Calculated properties

Al2 Mn1 Ti1 [#123], Fe_{Mn} defect, 1/8 substitution / DFT (PBEsol) / density of electronic states g(E) within roughly 0.4 eV on either side of the Fermi level 0.780 states/eV per atom / spin polarisation near the Fermi level -22.48 % / total spin moment ms of the cell 18.91 μB / maximum site-projected spin moment 2.350 μB
B1 Ca1 Ru2 Zn2 [#123], Co_{Ru} defect, 1/8 substitution / r2SCAN meta-GGA / density of electronic states g(E) within roughly 0.4 eV on either side of the Fermi level 0.589 states/eV per atom